First-principles data

## hexagonal La2O3 [P-3m1], C on La's site, net spin 0 μB at charge -1 and 1 μB at charge -2, in a metastable form at charge -1
HSE06 results
remark: it has rearranged away from the named sites; one charge is never the lowest (negative U); the same atoms are lower as another defect; from an extrapolated curve; such values missed their lab check
Franck–Condon relaxation energy in charge state -2 after a vertical transition from charge state -1: 1.18 eV
dimensionless Huang–Rhys coupling constant S for the defect relaxing in charge state -2 from its charge -1 geometry: 35

## H2 adsorbed on Al/Sc-terminated Al3Sc(111) precovered with 16.4 Al per nm², 1.16 nm² cell
r2SCAN+rVV10//rev-vdW-DF2 results
remark: the same calculation in rev-vdW-DF2 missed its lab check on clean surfaces; it binds differently on the clean surface
shift in adsorption energy vs. the clean surface (positive if weaker): 0.25 eV

## reaction Ir(EtCp)(cod)* → Ir(cyclo[C(CHCH3)CHCHCHCH])(cod)* + H* on Ir(211) precovered with 1.1 (EtCp) per nm², 1.82 nm² cell, cod: 1,5-cyclooctadiene
harmonic transition-state theory on optB88-vdW//rev-vdW-DF2 results
remark: the same calculation in rev-vdW-DF2 missed its lab check on clean surfaces' barriers; the layer rearranges into a higher form than its reference, and a lower one may exist; an adsorbate's ring lies on the surface, and has nearly left its metal; the search may have missed a lower arrangement of the layer; may be too fast, as any rise to the separated fragments isn't counted
base-10 logarithm of the forward reaction rate constant in s⁻¹ at 200 °C: 5.3
base-10 logarithm of the forward reaction rate constant in s⁻¹ at 300 °C: 6.7
base-10 logarithm of the forward reaction rate constant in s⁻¹ at 400 °C: 7.7

## β-Si3N4(0001) with 6.0 NH2/nm² and 6.0 NH/nm², band of the antisymmetric N-H stretch of weakly hydrogen-bonded NH2 bonded to Si (one mode per cell) at the reacting site before the step N-HfCl(NH2)2* + NH3 → N-Hf(NH2)3* + HCl (earlier: HfCl4 binds at N-H and loses Cl as HCl, then NH3 replaces the grafted group's Cl with NH2, releasing HCl (twice)), cell area 1.5 nm²
r2SCAN+rVV10 results
avg. bond length (stretching bonds): 1.012 Å
longitudinal interatomic force constant (Cartesian IFC) of the bond: 41.5 eV/Å²
hydrogen-bonding distance r(H···N): 2.29 Å

## O vacancy near the interface of SiO2 on polar Al0.25Ga0.75N surfaces, 3.6 Å into the amorphous SiO2 from interface 1, the metal face, (0001), of Al0.25Ga0.75N against SiO2, at a site bonded to 2 Si, Fermi level at the VBM of Al0.25Ga0.75N, against O2 molecules
HSE06 results
remark: one site in one model; not checked against measurements
formation energy of the defect with charge q = +2: 0.61 eV
formation energy of the defect with charge q = +1: 3.13 eV
formation energy of the defect with charge q = 0: 6.15 eV

## (101) surface of α-cristobalite SiO2 with a single-silanol density of 4.9 nm⁻², Cl atom (in Cl2H2O2V; bonded to V; accepting an H bond from O) of the adsorbed product of the step O-VOCl2* + H2O → O-VCl2(OH)2* (earlier: VOCl3 binds at O-H and loses Cl as HCl), θ = 0.61 nm⁻²
PBEsol ΔSCF on r2SCAN+rVV10 geometries results
remark: its lab check passed, but had no case like this; the product may have lower forms
Cl 2p3/2 core ionization energy (relative to the vacuum level of the surface with no adsorbate, calibrated using one experimental peak): 204.18 eV

## copper [Fm-3m], pair of substitutional Ni and P atoms on the Cu sublattice, 3.61 Å pair in a 108-site cell, parent sites 3.57 Å apart, 4 host atoms common to both first shells
r2SCAN results
local magnetic moment on Ni: 0.00 μ_B
local magnetic moment on P: 0.00 μ_B

## amorphous Ga-Zn oxide (Ga:Zn = 2:1), O atom (bonded to 3 Ga; 3.68 Å from the defect) at interstitial H (charge +1; as a hydroxyl; nearest metals Ga at 2.5 Å, Zn at 2.6 Å, Ga at 3.2 Å, Zn at 3.3 Å and Ga at 3.3 Å)
r2SCAN results
remark: such values missed their lab check; a learned potential made the glass; includes a lasting rearrangement of the glass
oxygen-17 quadrupolar coupling C_Q: 6.32 MHz
quadrupolar asymmetry parameter η_Q: 0.37

## Ga3AlP4 [P-43m], Au on Ga's site, an ordered alloy
r2SCAN with HSE06 band edges results
remark: spin-orbit coupling matters here, and is left out; less sure for a partly filled d or f shell
(+/0) donor level above the valence band: 0.16 eV
(+/0) donor level below the conduction band: 2.12 eV
(0/-) acceptor level above the valence band: 0.76 eV
(0/-) acceptor level below the conduction band: 1.52 eV
(-/2-) double acceptor level above the valence band: 1.27 eV
(-/2-) double acceptor level below the conduction band: 1.02 eV

## aqueous [Cu(C6H5O3)(H2O)], distorted T-shaped, singlet, ligand bound by 1 carbonyl O and 1 phenolic O; ligand, in any protonation state: maltolate
ωB97M-V/SMD//B3LYP-D4 with no outer waters results
Wiberg bond order between Cu and the ligand's phenolic O: 0.23
Wiberg bond order between Cu and the ligand's carbonyl O: 0.07
WBI for the Cu–O_water bond: 0.18

## a-In-Zn-O (cation ratio In:Zn = 1:2), Zn atom (bonded to 4 O; 2.65 Å from the defect) at interstitial H (charge -1; as a hydroxyl; nearest metals Zn at 2.2 Å, Zn at 2.4 Å, Zn at 2.5 Å, Zn at 2.5 Å and Zn at 2.6 Å)
r2SCAN results
remark: such values missed their lab check; a learned potential made the glass; it may ionize in a larger cell; metals trap two of the electrons, and in HSE06 such forms are almost never as stable as charge +1; includes a lasting rearrangement of the glass
⁶⁷Zn quadrupolar coupling constant C_Q: -14.3 MHz
quadrupolar asymmetry parameter η_Q: 0.77

## interstitial oxygen near the interface between amorphous HfO2 and the underlying amorphous InGaZnO4, d = 0.7 Å from interface 2 (a-InGaZnO4 side), Hf_1In_1O_1 neighbour shell at q = +1, Hf_2In_1 at q = -2
TASK results
remark: one site in one model; a metastable level in HSE06; the defect moves or rebonds away from this site; the same calculation in HSE06 missed its lab check
E(-1/-2) − E_V, with E_V of amorphous InGaZnO4: 1.46 eV

## TS3 structure for aqueous NH2O⁻ cleavage of the Si-Si bond of the silicon cluster model SiH2F-SiH3, 3 further explicit waters, etchant at 1 mol/L, associative path; at this point: Si-Si breaks
B3LYP-D4/C-PCM results
Si–Si_LG distance (LG: leaving group): 2.988 Å
magnitude of the imaginary wavenumber: 132 1/cm

## Pca2_1 Hf0.5Zr0.5O2(111) ferroelectric capacitor with Pt(111) electrodes under short-circuit boundary conditions, 6 cation planes thick, ordered alloy, fcc Pt strained to fit the film, abrupt single-domain model, polarization counted from cubic fluorite, with 1/2 O removed and 1/2 N added for each outermost cation at its top interface, polarized toward the top interface
LDA on r2SCAN+rVV10 geometries results
remark: not checked against measurements; an electrode reconstructed; an energy is sensitive to the k-mesh; an electrode reconstructed in the reference capacitor; includes any change in the interface's reconstruction
energy change from the stoichiometric interface (relative to O2 and N2 at 0 K, uncorrected): 3.30 eV per O replaced

## an O vacancy with 2 Al in place of 2 Hf beside it near the interface of amorphous HfO2 on amorphous SiO2, 1.2 Å into the amorphous HfO2 from interface 1
HISS results
remark: one site in one model; a metastable level in HSE06; a nearby site is lower; a lower state of another sort isn't counted; involves a charge at which the stack's own anions bond to each other; the same calculation in HSE06 missed its lab check
E(+2/+1) − E_V, with E_V of amorphous HfO2: 2.01 eV

## near-interface V_As in a pseudomorphic In0.5Al0.5As/In0.5Ga0.5As(001) heterostructure, z = 6.6 Å into In0.5Ga0.5As, with z = 0 at interface 1, site surrounded by 2 Ga and 2 In nearest neighbours
TASK results
remark: one site in one model; not converged with the cell's size; the same calculation in HSE06 missed its lab check
E(+1/-1) − E_V, with E_V of In0.5Ga0.5As: 0.69 eV

## the gas-phase abstraction Co(acac)2 + O → Co(CH3C(O)CHC(CH2)O)(acac) + OH, acac: acetylacetonate
transition-state theory with Eckart tunneling on ωB97M-V//ωB97X-D3(BJ) results
remark: not checked against measurements; the pair may be trapped as a complex
log10 of the reaction probability per collision (100 °C, sextet path, high-pressure limit): -6.0
log10 of the reaction probability per collision (200 °C, sextet path, high-pressure limit): -5.5
log10 of the reaction probability per collision (300 °C, sextet path, high-pressure limit): -5.1
log10 of the reaction probability per collision (400 °C, sextet path, high-pressure limit): -4.8

## monoclinic HfO2 [P21/c], La on Hf's site next to a vacancy of O, in its lowest form at each charge
HSE06 results
remark: not checked against measurements
(0/-) acceptor level above the valence band: 4.60 eV
pressure coefficient of the energy separation from the VBM up to the (0/-1) level: 10 meV/GPa
pressure derivative of the (0/-1) level depth below the conduction-band minimum: -9 meV/GPa

## reaction Co(iPr-amd)2(g) + 2/3 Si3H8(g) → CoSi2(s) + 2 CH3CH(CH3)NCCH2(g) + 2 CH3CN(g) + C2H4(g) + 17/3 H2(g), iPr-amd: N,N'-diisopropylacetamidinate
r2SCAN+rVV10//rev-vdW-DF2 results
remark: this method missed its lab check, putting depositions too far uphill
ZPE-uncorrected reaction energy (electronic energies only): 5.75 eV
ΔG at 200 °C with each gas at 1 bar: -1.57 eV
ΔG at 300 °C with each gas at 1 bar: -2.85 eV
ΔG at 400 °C with each gas at 1 bar: -4.14 eV

## gaseous Mo(NMe2)3, name: tris(dimethylamido)molybdenum
G0W0@ωB97X-D3(BJ)//ωB97X-D3(BJ) results
remark: not checked against measurements
E_B of occupied level 1 (numbered from the HOMO, degenerate levels grouped): 7.3 eV
E_B of occupied level 2 (numbered from the HOMO, degenerate levels grouped): 7.4 eV
E_B of occupied level 3 (numbered from the HOMO, degenerate levels grouped): 7.5 eV
E_B of occupied level 4 (numbered from the HOMO, degenerate levels grouped): 7.7 eV
E_B of occupied level 5 (numbered from the HOMO, degenerate levels grouped): 8.4 eV
E_B of occupied level 6 (numbered from the HOMO, degenerate levels grouped): 11.1 eV

## beta-carborundum, iron on the silicon site (Fe_Si), μ_tot(q = 0) = 4 μB, μ_tot(q = -1) = 5 μB
r2SCAN + one-dimensional multiphonon theory with HSE06 coupling results
remark: other routes probably dominate; such values missed their lab check badly, and real capture can be far faster
electron-capture cross section of the 0 charge state at 300 K, direct multiphonon process: 3.6e-17 cm²

## scission of surface-bound W(CO)5 into surface-bound W(CO)4 and CO on W(110)
optB88-vdW//rev-vdW-DF2 results
remark: this method puts whole depositions too far uphill; a ligand is bound by another atom than usual
reaction energy E_rxn, non-interacting separate adsorbates: -0.42 eV

## reactant complex of the gas-phase abstraction Sc(Me-amd)Cp2 + CH3 → Sc(CH3NC(CH2)NCH3)Cp2 + CH4, doublet; Me-amd: N,N'-dimethylacetamidinate
ωB97M-V//ωB97X-D3(BJ) results
remark: not checked against measurements
H_rel (298 K, separated reactants as zero): -6.6 kJ/mol

## rutile germanium oxide [P42/mnm], complex formed by gallium on the germanium site and a vacant oxygen site (Ga_Ge–Va_O), charge 0, spin 1/2, about Cs symmetry, nucleus: Ge with 5 O at 1.86 to 1.93 Å, with the most spin
HSE06 results
remark: this charge is never the stable one; the isotropic part lacks core polarization
smallest-magnitude principal value of the ⁷³Ge hyperfine tensor: -423 MHz
intermediate-magnitude principal value of the ⁷³Ge hyperfine tensor: -423 MHz
principal ⁷³Ge HFCC of greatest magnitude: -459 MHz